CsGeClF2 (space group P21/m)
functional: r2SCAN+rVV10
static dielectric constant: 7